Calculated properties

RPBE ΔSCF on r2SCAN+rVV10 geometries predicts that a surface Pd atom (bonded to 9 Pd, and to C and W of the adsorbate; level with the adsorbate-free surface's top heavy atom) beside reacted W(CO)6 (split into C5O5W (on Pd) and CO (on Pd)) on pristine palladium (111) substrate (0.95 nm⁻² coverage) (remark: its lab check passed, but had no case like this; other products may be lower) has a Pd 3d5/2 core-level binding energy relative to EF (calibrated against one experimental peak) of 335.76 eV and an EB(Pd 3d5/2) − EB(substrate Pd 3d5/2) of 0.68 eV.